DFT results

Formula	Symmetry	Case	observed	Theory	Theoretical smallest direct gap [eV]
tetragonal ZrO2	-	-	ZrO2 (tetragonal, P42/nmc): smallest direct gap = 5.87 eV (film, nanostructure, 5 nm layers in Al2O3 nanolaminate, Al2O3 absorption subtracted, optical transmission and reflection)	LDA	4.107
MgAl2O4	Cmcm	+1% uniaxial strain along [001], other dimensions held	-	r²SCAN	6.026
tetragonal Mg2SiS4	I-42m, #121	-	-	DD-r2SCANH	6.013
tetragonal InGa6AlN8	P-42m, #111	-	-	HSE06	2.800